DFT results

Task: estimate the PBE result for Ni at the Co position in full-Heusler FeCo2Ge (on 1 of 16 sublattice sites).
Answer: unit-cell edge length a 5.736 Å, avg. dopant–NN distance (8 neighbors) 2.474 Å and change in average atomic volume -0.070 %

Q: What does r2SCAN give for a neutral In-on-P antisite in In2PAs (space group P-4m2) (32-atom cell, from the pure elements)?
A: The formation enthalpy is 2.48 eV.

Task: estimate the HSE06@PBE result for a nanosheet of MoSSe (space group P-3m1, No. 164) (5-layer) (remark: doubtful).
Answer: electron affinity χ 3.58 eV

Task: estimate the MACE-MPA-0 (machine-learned potential) result for S at the C position in LaB4C2 (space group Amm2, No. 38) (on 1 of 8 sublattice sites).
Answer: energy of substitution 2.12 eV

Task: estimate the PBE result for the neutral Ni vacancy in rubidium nickel chloride (RbNiCl3) (space group P6_3/mmc, No. 194) (calculated in a cell of 30 atoms).
Answer: cell spin magnetic moment 8 μB and maximum spin magnetic moment on a single atom 1.381 μB

Task: estimate the LDA result for the (10-11) face of Li3Ga2 intermetallic (space group R-3m, No. 166) (film 10.9 angstroms in thickness).
Answer: density of states within about 0.2 eV of the Fermi energy 0.272 states/eV per atom

Task: estimate the LDA+SOC result for the (100) face of Ta2Se (tantalum selenide) (space group P4/nmm, No. 129) (film 8.4 angstroms in thickness).
Answer: density of states within about 0.2 eV of the Fermi energy 1.008 states/eV per atom

Task: estimate the PET-OMAD-S (machine-learned potential) result for the neutral N vacancy in zirconium mononitride (ZrN) (space group P6_3/mmc, No. 194) (supercell of 36 atoms, under zirconium-rich conditions).
Answer: formation enthalpy -0.57 eV

Task: estimate the PBE+D3(BJ) result for As at the Se position in 2H-tungsten diselenide (+4.5% biaxial strain in the (0001) plane, 1/16 doping).
Answer: unit-cell edge length a 3.428 Å, c-axis length 12.43 Å, avg. dopant–NN distance (3 neighbors) 2.577 Å and change in average atomic volume -1.202 %

Task: estimate the PBEsol result for the (100) face of Zn2Al5 intermetallic (space group C2/m, No. 12) (film 9.4 angstroms in thickness).
Answer: E_vac − EF 3.60 eV

Q: What does PBE give for Mg at the Zn position in IGZO (InGaZnO4) (space group R3m, No. 160) (on 1 of 4 sublattice sites)?
A: The unit-cell edge length a is 3.366 Å, the c-axis length is 26.02 Å, the avg. dopant–NN distance (4 neighbors) is 2.013 Å and the change in average atomic volume is -0.185 %.

Q: What does PBEsol give for Cd at the Cu position in 3R-CuYO2 (14.3% Cd-doped)?
A: The cell spin magnetic moment is 0.918 μB and the maximum spin magnetic moment on a single atom is 0.096 μB.